crystal; space group; case; functional; remark; result
amorphous oxide with a metal composition of In:Ga:Zn = 1:2:1; -; "O atom (bonded to 3 In; to 3 In and 1 Ga without the defect; 3.99 Å from the defect) at an O vacancy holding one H (charge +1; as H on metal; the missing O was bonded to 3 In and 1 Ga; nearest metals In at 1.9 Å, In at 2.5 Å, In at 2.6 Å, Ga at 2.7 Å and Zn at 3.0 Å)"; r²SCAN; "not checked against measurements; a learned potential made the glass; includes a lasting rearrangement of the glass; without the cell's charged background, about 0.2 eV higher per unit of positive charge; with the core hole its sign may differ"; "initial-state O 1s binding-energy shift (relative to its element's mean in the defect-free film) -0.57 eV; initial-state O 1s binding-energy shift (relative to the same atom without the defect) -0.42 eV"
amorphous ternary oxide containing gallium and zinc in a mole ratio of 1 to 5; -; Zn atom (bonded to 4 O at 1.83 to 2.03 Å), defect-free, quenched sample 2; r2SCAN with semicore states; "such values missed their lab check; a learned potential made the glass; the sign means little, as η is near 1"; quadrupole coupling C_Q of ⁶⁷Zn -25.8 MHz
a-InGaZnO4 (low density, 5.24 g/cc); -; "O atom (bonded to 4 In; 3.77 Å from the defect) at an O vacancy (charge +2; the missing O was bonded to 2 In and 2 Zn; nearest metals In at 2.0 Å, Zn at 2.2 Å, Zn at 2.3 Å, Ga at 3.4 Å and Ga at 3.8 Å)"; r²SCAN; "such values missed their lab check; a learned potential made the glass; includes a lasting rearrangement of the glass"; "quadrupole coupling C_Q of ¹⁷O 1.50 MHz; field-gradient asymmetry η 0.87"
monoclinic ZrO2; P21/c; Te on O's site, on the O site with 4 Zr neighbours at a mean 2.21 Å, net spin 0 μB at charge +4 and 1 μB at charge +3; DD-r2SCAN; "it has rearranged away from the named sites; one charge is never the lowest (negative U); an unsure charge correction; the host also self-traps holes; such values missed their lab check"; emission width at 0 K (hole capture at charge +3) 0.56 eV
loss of one F atom from adsorbed MoF4 to the surface, forming MoF3* and F*, on Si-terminated Mo3Si(110); -; -; harmonic transition-state theory on optB88-vdW//rev-vdW-DF2; the same calculation in rev-vdW-DF2 missed its lab check on barriers; log10 of the backward rate constant in s⁻¹ (300 °C, per site at unit coverages) 7.2
Si (silicon); -; point defect Ta_Si, neutral, 1 unpaired electron, 1e20 defects/cm³, 300 K, relaxation-time approximation; r2SCAN + T-matrix and Boltzmann transport; "this method missed its lab check; leaves out scattering by the defect's spin or reorientation; rough, as its electronic state depends on the k-points; sensitive to a small gap between the defect's levels"; "phonon frequency (below which 50% of the heat is carried) 3.6 THz; phonon mean free path (below which 50% of the heat is carried) 68 nm"
bare Cu(111); -; Hf atom (bonded to 3 N and 5 C) of intact adsorbed HfCp(NMe2)3, coverage 0.67 per nm²; PBEsol ΔSCF on r2SCAN+rVV10 geometries; "not checked against measurements; less sure for a transition metal in a compound"; core-level Hf 4f7/2 binding-energy shift (relative to Hf bonded to 3 N and 5 C in gaseous HfCp(NMe2)3, after adding the adsorbate-free surface's work function) 0.64 eV
bare Ir(111); -; Cl atom (bonded to Hf) of intact adsorbed HfCl4, coverage 0.98 per nm²; PBEsol ΔSCF on r2SCAN+rVV10 geometries; "not checked against measurements; a charge-transfer final state, so the main line may lie higher"; core-level Cl 2p3/2 binding-energy shift (relative to Cl bonded to Hf in gaseous HfCl4, after adding the adsorbate-free surface's work function) -2.28 eV
amorphous oxide with a metal composition of In:Ga:Zn = 5:1:6; -; "O atom (neighbours Zn at 1.95 Å (which has 4 O), Zn at 1.99 Å (4 O), Zn at 2.11 Å (5 O), In at 2.16 Å (6 O); 3.24 Å from the defect) at an O vacancy holding one H (charge +1; as H on metal; the missing O was bonded to 2 In and 2 Zn; nearest metals Zn at 2.2 Å, In at 2.2 Å, Zn at 2.6 Å, Zn at 2.6 Å and In at 2.7 Å)"; LAK ΔSCF on r2SCAN geometries; "not checked against measurements; a learned potential made the glass; without the cell's charged background, about 0.2 eV higher per unit of positive charge"; core-level O 1s binding-energy shift (relative to its element's mean in the defect-free film) 0.11 eV
Ti_3 on TiN(111) whose next N layer is fully replaced by NH; -; lowest form found, including any reaction with the surface; r2SCAN+rVV10; "this method missed its lab check; it reacts with the surface, and a lower structure may well be missing; an idealized termination"; "binding energy per atom against isolated adatoms (positive if bound) 1.49 eV; energy per atom relative to the bulk metal -1.31 eV; binding energy per atom against free atoms (positive if bound) 6.18 eV"
Al3 Pd2; P-3m1, no. 164; Al randomly substituted for Pd, 6.0 per 100 lattice sites, or 15% of the Pd sites; PBEsol; -; "density 5.58 g/cm³; volume change from the perfect crystal with as many sites (uncertain by 0.5 points or more) 1.6 %"
In_3 on Ru(0001)-(2×2)-O (0.25 ML, hcp sites); -; unreacted with the surface; PBEsol; "the same calculation in r2SCAN+rVV10 missed its lab check; the heaped form may be barely stable, or a saddle"; energy of the heaped or upright form less the flat-lying form 1.26 eV
O_i defect in amorphous In-Ga-Zn oxide, cation ratio In:Ga:Zn = 4:1:1; -; at a site where it rests at charge 0 as a peroxide ion, with O bonded to In at 2.16 Å, In at 2.18 Å, and O bonded to Zn at 2.07 Å, In at 2.32 Å, In at 2.40 Å; r²SCAN; "a learned potential made the glass; not checked against measurements, and a related check on crystals missed; a single hole may be bound too weakly; one site in one model"; "transition level below conduction band (0/-1) 0.56 eV; transition level below conduction band (-1/-2) 1.02 eV; transition level above valence band (0/-1) 0.78 eV; transition level above valence band (-1/-2) 0.32 eV"
wurtzite GaN with 8.33% Gd on the cation sublattice; -; (0001) film at 0% biaxial strain, one quasi-random Ga44Gd4N48 cell, uniform polarization reversal through the layered hexagonal structure; r2SCAN+rVV10; -; "spontaneous polarization (half the charge switched along c) 127.2 μC/cm²; mean travel of the anions relative to the cations 1.261 Å; effective charge of an anion over its travel -2.98 e"
solid W(NtBu)2(py)2Cl2; -; molecular crystal, space group Pna21, 4 formula units per primitive cell; r2SCAN-D4//rev-vdW-DF2; the same calculation in rev-vdW-DF2 missed its lab check on differences between like compounds; "static sublimation energy (no vibrations) 142.6 kJ/mol; sublimation enthalpy at 298 K (estimated as the static energy minus 2RT) 137.7 kJ/mol; D4 dispersion part of the static sublimation energy 87.7 kJ/mol"
uncharged aqueous species [Ta(C2H6O7P2)(OH)3(H2O)]; -; "octahedral, singlet, ligand bound by 2 phosphoryl O, protonated at alcohol O and phosphoryl O ×2; ligand, in any protonation state: 1-hydroxyethane-1,1-diphosphonate"; B3LYP-D4/C-PCM with no outer waters; -; "shortest bond length from Ta to the ligand's phosphoryl O 2.051 Å; longest bond length from Ta to the ligand's phosphoryl O 2.056 Å; shortest bond length from Ta to hydroxide 1.886 Å; longest bond length from Ta to hydroxide 1.916 Å; bond length from Ta to water 2.242 Å"